With HSE06, we obtain for Sc- and P-codoped o-HfO2 (Pca2₁), Sc at 9.38% and P at 9.38% of the cation sublattice (zero pressure, one Hf26Sc3P3O64 SQS) (remark: not checked against measurements) a bulk modulus (Voigt–Reuss–Hill average) of 155 GPa and a Hill shear modulus, GH of 76 GPa. Calculations on Pca21-phase Hf0.5Zr0.5O2 doped with 6.25% Al and 6.25% Gd (cation-site basis) and containing 3.12% compensating O vacancies (O-site basis) (zero pressure, one Hf14Zr14Al2Gd2O62 SQS) with r²SCAN (remark: not checked against measurements; uncertain, as one strain is very soft) yield a bulk modulus (Voigt–Reuss–Hill average) of 199 GPa and a Hill shear modulus, GH of 77 GPa.